DFT results

At the RPBE level, diffusion of the pair of substitutional Ta and a vacancy on Al sites along the Σ5 (310)[001] symmetric tilt grain boundary in L12 Al3Sc (remark: not checked against measurements) shows a ΔE<sub>seg</sub> (reference: same defect in bulk Al<sub>3</sub>Sc, negative = segregation favored) of -2.20 eV.